Calculated properties

r2SCAN-D4//ωB97X-D3(BJ) predicts that the gas-phase reaction e + CHBrI → CHBr + I⁺ + 2e (remark: not checked against measurements; a ground state's spin is unsure) has a thermodynamic threshold energy at 0 K of 12.91 eV.
rev-vdW-DF2 gives WF6 adsorbed on bare TiN(111), ending in Ti (coverage 1.08 per nm², reacted: split into WF4 (on Ti) and 2 × F (on Ti), 2 W-F bonds opened) (remark: the same calculation in r2SCAN+rVV10 missed its lab check; other products may be lower) a ΔE_ads, reactive, from the gas phase (exothermic < 0) of -7.09 eV.
r2SCAN+rVV10 on r2SCAN geometries predicts that an additional lithium atom in the amorphous Ga2O3 matrix (charge: +1, configurational average over supercells) (remark: not checked against measurements; a learned potential made the glass) has an Em (10 Å, from lowest-energy site) of 1.86 eV.
PBE0-D3(BJ)//ωB97X-D3(BJ) gives the loss of H⁻ from LaH3 on gas-phase electron attachment to leave neutral LaH2 (remark: not checked against measurements) a thermodynamic threshold energy at 0 K of 2.20 eV.
scalar-relativistic Hartree-Fock predicts that an isolated pair of neutral Ge and Re atoms (lowest electronic state found, head-on collision, by centre-of-mass energy) (remark: not checked against measurements; lacks spin-orbit coupling, which matters here) has a r_min(E = 1 eV) of 2.029 angstrom, a r_min(E = 3 eV) of 1.900 angstrom, a r_min(E = 10 eV) of 1.675 angstrom, a r_min(E = 30 eV) of 1.427 angstrom and a r_min(E = 100 eV) of 1.141 angstrom.
B2GP-PLYP-D3(BJ)//ωB97X-D3(BJ) gives the gas-phase dissociative ionization e⁻ + Zn(OH)(iPr-amd) → Zn(OH)⁺ + iPr-amd + 2 e⁻ (iPr-amd: N,N'-diisopropylacetamidinato) (remark: not checked against measurements) a thermodynamic threshold energy at 0 K of 12.52 eV.
transition-state theory on HSE06-D3(BJ)//r2SCAN+rVV10 predicts that H2 adsorbed on methylated amorphous SiO2 (a model of SiOCH), with 2.8 Si-CH3 and 1.4 OH per nm², carrying the product of O-H* + Ru(C6H6)(chd) → O-Ru(C6H6)(chd·H)* (at a gas pressure of 10 Pa, in a 1.45 nm² simulation cell) (remark: not checked against measurements; one patch of a glass that a learned potential made; the slab may have a lower form) has a log10 of the fractional coverage of physisorbed or chemisorbed intact molecules in equilibrium with the gas at 250 °C, not counting reactions of -7.7.
binary-encounter-Bethe (BEB) theory on Hartree-Fock orbitals with an ωB97M-V threshold predicts that gaseous HfCp2 (name: bis(cyclopentadienyl)hafnium) (remark: not checked against measurements; Hartree-Fock's electronic state may differ from DFT's; a ground state's spin is unsure) has a total electron-impact ionization cross section at 50 eV of 26.6 Å², a total electron-impact ionization cross section at 70 eV of 27.5 Å², a total electron-impact ionization cross section at 100 eV of 26.3 Å², a total electron-impact ionization cross section at 200 eV of 20.5 Å², a total electron-impact ionization cross section at 500 eV of 11.9 Å² and a total electron-impact ionization cross section at 1000 eV of 7.17 Å².